We ran r²SCAN+rVV10 on a polar o-phase (Pca21) Hf0.5Zr0.5O2 (011) film with 8 layers of metal ions and vacuum on both sides (polar axis: c, cation order: alternating Hf/Zr planes, biaxial strain: +1.5%, adsorbates: none) (remark: not checked against measurements; it may have no barrier to the lower form; only metastable) and found that its cation-plane spacing d(1–2), numbered inwards from the face at the positive end of the polarisation is 1.726 angstrom, its cation-plane spacing d(2–3), numbered inwards from the face at the positive end of the polarisation is 1.734 angstrom, its cation-plane spacing d(3–4), numbered inwards from the face at the positive end of the polarisation is 1.761 angstrom, its cation-plane spacing d(4–5), numbered inwards from the face at the positive end of the polarisation is 1.842 angstrom, its cation-plane spacing d(5–6), numbered inwards from the face at the positive end of the polarisation is 1.676 angstrom and its cation-plane spacing d(6–7), numbered inwards from the face at the positive end of the polarisation is 1.965 angstrom.